First-principles data

H3C–Si(O)–O–Si(O)(O)–NH2 dimers at +0.5% strain / PBE / energy cost of strain and steric crowding: 0.98 eV per dimer / ionisation potential: 4.01 eV
HO–Si–O–Si(O)–CH3 dimers at +1.5% strain / PBE / energy cost of strain and steric crowding: 0.38 eV per dimer / ionisation potential: 4.74 eV
Cl–Si–Si–Br dimers at +1% strain / PBE / energy cost of strain and steric crowding: 0.08 eV per dimer / ionisation potential: 5.51 eV
dimerized Si surface functionalized as NC–Si–Si–OH / PBE / energy cost of strain and steric crowding: -0.07 eV per dimer
HO-Si-Si-H surface dimer (ε = +1%) / PBE / energy cost of strain and steric crowding: 0.03 eV per dimer / ionisation potential: 4.37 eV
H3CO–Si(O)(O)–O–Si–CCH dimers at +1% strain / PBE / energy cost of strain and steric crowding: 0.56 eV per dimer
H₂N-Si-Si(O)-OH dimer configuration at ε = −0.5% / PBE / energy cost of strain and steric crowding: 0.82 eV per dimer / ionisation potential: 4.30 eV
Cl–Si(O)(O)–O–Si–CH₃ surface dimer (ε = +0.5%) / PBE / energy cost of strain and steric crowding: 0.85 eV per dimer